Computed values

1. Rh [Fm-3m], interstitial Ar, most stable site, Ar next to 4 Rh: DFT (r2SCAN) Ar Bader charge -0.11 e, V_Bader(Ar) 11.0 Å3
2. amorphous silicon oxycarbide with 9% C and no H (modelled as Si42C10O64), one Ar atom, at one cell's bottleneck, in a ring of 6 Si, 1 C and 5 O atoms, centred 1.79 Å from the nearest atom of the undisturbed glass, closest contact Ar to O 2.44 Å, at the transition state: r2SCAN+rVV10 (remark: the glass is a bond-switching model) q_Bader(Ar) -0.02 e, max. glass-atom displacement 0.72 Å, E_strain (glass) 1.26 eV
3. amorphous SiCN:H dielectric whose H atomic fraction is 39% (represented by Si36N22C28H54), one Ar atom, static geometry at the minimum-energy site of one simulation cell, centre 2.36 Å from the closest atom of the guest-free glass, closest contact Ar···H = 2.39 Å: r2SCAN+rVV10 (remark: the glass is a bond-switching model) q_Bader(Ar) -0.01 e, max. glass-atom displacement 0.12 Å, E_strain (glass) 0.02 eV
4. a-SiC:H (42 at.% H, Si40C44H60), one Ar atom, static geometry at the minimum-energy site of one simulation cell, centre 2.26 Å from the closest atom of the guest-free glass, closest contact Ar···H = 2.44 Å: r2SCAN+rVV10 (remark: the glass is a bond-switching model) q_Bader(Ar) -0.02 e, max. glass-atom displacement 0.19 Å, E_strain (glass) 0.06 eV
5. amorphous phase of TiO2, one Ar atom, transition state with closest guest–host pair Ar···O at 2.40 Å, in one cell's bottleneck, bounded by a ring of 5 Ti plus 5 O and centred 1.46 Å from the nearest atom of the glass without the guest: r2SCAN+rVV10 (remark: a learned potential made the glass; bonds of the glass change; a lower path may be missing) q_Bader(Ar) -0.05 e, max. glass-atom displacement 1.15 Å, E_strain (glass) 1.81 eV
6. phosphosilicate glass with one P to eight Si (modelled as Si32P4O74), one Ar atom, at one cell's lowest site, centred 3.13 Å from the nearest atom of the undisturbed glass, closest contact Ar to O 3.17 Å, at rest: r2SCAN+rVV10 (remark: the glass is a bond-switching model) q_Bader(Ar) 0.00 e, max. glass-atom displacement 0.08 Å, E_strain (glass) 0.00 eV
7. organosilicate glass (SiCOH) with one methyl group to each Si (modelled as Si22C22O33H66), one Ar atom, at one cell's lowest site, centred 2.22 Å from the nearest atom of the undisturbed glass, closest contact Ar to H 2.74 Å, at rest: r2SCAN+rVV10 (remark: the glass is a bond-switching model) q_Bader(Ar) -0.01 e, max. glass-atom displacement 0.65 Å, E_strain (glass) 0.05 eV
8. amorphous SiCN:H dielectric whose H atomic fraction is 21% (represented by Si46N32C26H28), one Ar atom, transition state of the bottleneck hop in one glass model, through a ring of 9 Si, 4 C and 5 N, centred 1.34 Å from the closest atom of the undistorted host, tightest contact 2.05 Å from guest Ar to host H: r2SCAN+rVV10 (remark: the glass is a bond-switching model) q_Bader(Ar) -0.03 e, max. glass-atom displacement 1.17 Å, E_strain (glass) 1.24 eV
9. borophosphosilicate glass with three B and two P to 14 Si (modelled as Si28B6P4O75), one Ar atom, at one cell's lowest site, centred 3.01 Å from the nearest atom of the undisturbed glass, closest contact Ar to O 3.09 Å, at rest: r2SCAN+rVV10 (remark: the glass is a bond-switching model) q_Bader(Ar) 0.00 e, max. glass-atom displacement 0.09 Å, E_strain (glass) 0.00 eV
10. amorphous SiBCN network in which 8% of the atoms are hydrogen (simulation cell Si28B24N54C8H10), one Ar atom, static geometry at the minimum-energy site of one simulation cell, centre 3.13 Å from the closest atom of the guest-free glass, closest contact Ar···H = 3.15 Å: r2SCAN+rVV10 (remark: the glass is a bond-switching model; bonds of the glass change; counted from a lower form of the glass) q_Bader(Ar) -0.02 e, max. glass-atom displacement 0.76 Å, E_strain (glass) 0.01 eV
11. hydrogenated amorphous silicon (a-Si:H) containing 10% hydrogen (H12Si108 supercell), one Ar atom, static geometry at the minimum-energy site of one simulation cell, centre 2.57 Å from the closest atom of the guest-free glass, closest contact Ar···H = 2.65 Å: r2SCAN+rVV10 (remark: a learned potential made the glass) q_Bader(Ar) -0.03 e, max. glass-atom displacement 0.09 Å, E_strain (glass) 0.01 eV
12. amorphous SiOₓ with x = 1.75 (modelled as Si40O70), one Ar atom, at one cell's lowest site, centred 3.38 Å from the nearest atom of the undisturbed glass, closest contact Ar to O 3.41 Å, at rest: r2SCAN+rVV10 (remark: the glass is a bond-switching model) q_Bader(Ar) 0.00 e, max. glass-atom displacement 0.03 Å, E_strain (glass) 0.00 eV
13. amorphous Si36O75H6 cell representing SiO2 with one OH per six silicon atoms, one Ar atom, transition state with closest guest–host pair Ar···O at 2.69 Å, in one cell's bottleneck, bounded by a ring of 7 Si plus 7 O and centred 2.17 Å from the nearest atom of the glass without the guest: r2SCAN+rVV10 (remark: the glass is a bond-switching model) q_Bader(Ar) 0.00 e, max. glass-atom displacement 0.63 Å, E_strain (glass) 0.45 eV
14. a-C:H with 36 at.% H (modeled as C96H54), one Ar atom, guest at the saddle point, in the migration bottleneck of one glass model, centred 1.6 Å from the nearest atom before gas insertion, tightest contact Ar to H 2.04 Å: r2SCAN+rVV10 (remark: the glass is a bond-switching model) q_Bader(Ar) -0.01 e, max. glass-atom displacement 0.79 Å, E_strain (glass) 0.88 eV
15. amorphous phase of Al2SiO5, one Ar atom, saddle-point configuration at one model cell's migration bottleneck, inside a ring containing 3 Al, 3 Si and 6 O, centre 1.62 Å from the nearest atom of the guest-free glass, minimum guest–host distance 2.43 Å (Ar–O): r2SCAN+rVV10 (remark: a learned potential made the glass; bonds of the glass change) q_Bader(Ar) -0.04 e, max. glass-atom displacement 0.84 Å, E_strain (glass) 1.07 eV, strain energy not recovered on removing the gas 0.17 eV
16. amorphous phase of AlN, one Ar atom, static geometry at the minimum-energy site of one simulation cell, centre 1.45 Å from the closest atom of the guest-free glass, closest contact Ar···Al = 2.47 Å: r2SCAN+rVV10 (remark: a learned potential made the glass; bonds of the glass change; counted from a lower form of the glass) q_Bader(Ar) -0.14 e, max. glass-atom displacement 1.68 Å, E_strain (glass) 0.98 eV